{"formula": "Li3TiV2O6", "sg": "P-1", "xc": "DFT-r2SCAN", "slowest magnon speed [km/s]": 1.9}
{"formula": "V3MoMn2", "sg": "P4/mmm", "xc": "DFT-r2SCAN", "remark": "may be wrong, to judge by measurements", "slowest magnon speed [km/s]": 140}
{"formula": "K2CrH5", "sg": "P4/mmm", "xc": "DFT-r2SCAN", "slowest magnon speed [km/s]": 2.1}